DFT results

When antiperovskite Ca3SnO in Pm-3m (-3% uniaxial strain along [111]) is calculated with r2SCAN, the lowest optical phonon at the zone centre (negative if imaginary) is 111.9 cm⁻¹.
We ran SevenNet-0+D3(BJ) (machine-learned potential) on BTe in P-3m1 (remark: doubtful: it relaxed to a cell whose proportions differ from the given one's by over 8%) and found that its lowest optical phonon at the zone centre (negative if imaginary) is 69.38 cm⁻¹.
We ran MACE-MPA-0 (machine-learned potential) on cubic Zr3SiC in Pm-3m and found that its lowest optical phonon at the zone centre (negative if imaginary) is 97.17 cm⁻¹.
We ran AM05 on cubic Sc7In in Fm-3m and found that its lowest optical phonon at the zone centre (negative if imaginary) is 89.61 cm⁻¹.
When rhombohedral Ta4Mo3 in R-3m is calculated with MACE-MPA-0 (machine-learned potential), the lowest optical phonon at the zone centre (negative if imaginary) is 117.8 cm⁻¹.
We ran r2SCAN on hexagonal ordered Si0.5Ge0.5 in P6_3mc and found that its lowest optical phonon at the zone centre (negative if imaginary) is 67.58 cm⁻¹.
We ran PBEsol on MgSn5 in P-62m (+1.5% uniaxial strain along [0001]) and found that its lowest optical phonon at the zone centre (negative if imaginary) is 21.62 cm⁻¹.
When orthorhombic BeZn2S3 in Imm2 is calculated with PBEsol, the lowest optical phonon at the zone centre (negative if imaginary) is 91.40 cm⁻¹, the mean electronic relative permittivity is 5.871, the mean lattice thermal conductivity at 300 K is 21.74 W/(m K), the mean lattice thermal conductivity at 300 K with a single isotope of each element is 23.25 W/(m K) and the long-wavelength refractive index (mean over directions) is 2.423.